Formula  Space group  System  Theory  Result
AuCu2Sn3  P-3m1  neutral Sn vacancy (site 1 of 3), 36-atom cell  N12  density of states within about 0.4 eV of the Fermi level 0.366 states/eV per atom
delta′-Ti2N  I41/amd  -  PBEsol  density of states within about 0.4 eV of the Fermi level 0.466 states/eV per atom
α-Sn  Fd-3m, no. 227  -  BLYP  density of states within about 0.4 eV of the Fermi level 0.165 states/eV per atom
Sr2Au4AlSn3  P-4m2, no. 115  -  mBEEF  density of states within about 0.4 eV of the Fermi level 0.366 states/eV per atom
TaWMo2N4  C2, no. 5  Ta(Mo)^{×} center (site 2 of 2), 24-atom cell  HSE06  density of states within about 0.4 eV of the Fermi level 0.395 states/eV per atom
G-phase MnAl12  -  -  r2SCAN  density of states within about 0.4 eV of the Fermi level 0.266 states/eV per atom
ordered TiPdNiIn0.5Al0.5  P-4m2, no. 115  Ag(Pd) center, 1 in 8  HSE06  density of states within about 0.4 eV of the Fermi level 0.529 states/eV per atom
Mn6B2Si  Immm, no. 71  Va(B)^{×} center (10-fold site), 36-atom cell  r2SCAN+rVV10  density of states within about 0.4 eV of the Fermi level 0.693 states/eV per atom; spin polarisation near the Fermi level 15.67 %; net spin moment of the cell 40.71 μB; largest spin moment on one atom 2.058 μB
LaFeCoB2  I-4m2, no. 119  Fe(Co)^{×} center, 25-atom cell  optB88-vdW  density of states within about 0.4 eV of the Fermi level 0.727 states/eV per atom
Sc5IrPt4  P4/mmm, no. 123  -  r2SCAN+D3(BJ)  density of states within about 0.4 eV of the Fermi level 0.563 states/eV per atom
La2Ir3NiP4  P-4m2, no. 115  Va(P)^{×} center (site 1 of 3), 40-atom cell  vdW-DF2  density of states within about 0.4 eV of the Fermi level 0.576 states/eV per atom
Cu3Si  C2/m, no. 12  C(i)^{×} center, 32-atom cell  r2SCAN  density of states within about 0.4 eV of the Fermi level 0.257 states/eV per atom
C14 Be2W  P63/mmc  Zr substituting for W, 1 in 12  revTPSS  density of states within about 0.4 eV of the Fermi level 0.298 states/eV per atom
YTaAl  P4/nmm, no. 129  -  r2SCAN  density of states within about 0.4 eV of the Fermi level 0.768 states/eV per atom
HfV3Al2C2  P3m1  Ti substituting for V (site 3 of 3), 1 in 12  SOGGA11  density of states within about 0.4 eV of the Fermi level 0.591 states/eV per atom
Pd9CuBi2  P4/mmm, no. 123  Sb(Bi) center, 1 in 4  r2SCAN  density of states within about 0.4 eV of the Fermi level 0.628 states/eV per atom
Co3Ag  Pmmn, no. 59  -  PBEsol+SOC  density of states within about 0.4 eV of the Fermi level 1.163 states/eV per atom; largest spin moment on one atom 1.755 μB; largest orbital moment on one atom, in size 0.092 μB
Ta2WN3  P3, no. 143  Ti(W) center, 1 in 6  optB88-vdW  density of states within about 0.4 eV of the Fermi level 0.337 states/eV per atom
Co2AlSi2  P-3m1  Pt substituting for Co, 1 in 12  AM05  density of states within about 0.4 eV of the Fermi level 0.289 states/eV per atom
Sc2RuNi  P4/mmm, no. 123  Au(Ni) center, 1 in 8  LDA  density of states within about 0.4 eV of the Fermi level 0.469 states/eV per atom
Mg2HfPt3  P-3m1  -  r2SCAN+SOC  density of states within about 0.4 eV of the Fermi level 0.437 states/eV per atom
In4NPAs2  P-42m, no. 111  Va(N)^{×} center, 32-atom cell  r2SCAN+D3(BJ)-ATM  density of states within about 0.4 eV of the Fermi level 0.139 states/eV per atom
Nb5Se4  I4/m, no. 87  Sn(Nb) center (12-fold site), 1 in 15  HSE12s  density of states within about 0.4 eV of the Fermi level 0.454 states/eV per atom
GeSiC3  Imm2, no. 44  -  MVS  density of states within about 0.4 eV of the Fermi level 0.078 states/eV per atom